Simulation summary

DFT-PBEsol predicts that Ge5SSe2Te2 in Cm (-4.5% biaxial strain in the (001) plane, other dimensions held) has a mean distance to the nearest neighbour of 2.666 Å, a shortest distance from Ge to its first shell of neighbours of 2.557 Å and a longest distance from Ge to its first shell of neighbours of 2.915 Å.

DFT-PBE gives Ba3ZrSn2O9 in P4/mmm (-1.2% biaxial strain in the (001) plane) a hole mass (harmonic mean over directions) of 1.772 m_e, an energy relative to the unstrained cell of 4.360 meV/atom and a mean in-plane stress, positive in tension of -3.768 GPa.

DFT-PBE predicts that La4NiO8Pd in C2/m (remark: not the ground state) has a net moment of 0.11 μB/atom.

DFT-PBE gives Li2Ba2Mg2O5 in P-3m1 a lattice constant a of 3.465 Å, a lattice constant c of 14.29 Å, a density of 4.664 g/cm³ and a mean distance to the nearest neighbour of 2.280 Å.